Computed values

Formula & Case & Theory & Remark & Net s spin on the atom (in its PAW sphere) [electrons] & Net p spin on the atom (in its PAW sphere) [electrons] \\
\hline
amorphous InGaZnO4 & O atom (neighbours Ga at 1.96 Å (which has 3 O), Ga at 2.00 Å (5 O), Zn at 2.04 Å (4 O), In at 2.30 Å (5 O); 2.87 Å from the defect) at an O vacancy (charge +1; the missing O was bonded to 1 In, 2 Ga and 1 Zn; nearest metals Ga at 2.0 Å, In at 2.4 Å, Ga at 2.5 Å, Ga at 2.8 Å and Zn at 2.9 Å) & HSE06 on r2SCAN geometries & a learned potential made the glass; it may ionize in a larger cell; this form is never the stable one in HSE06 & 0.011 & 0.045 \\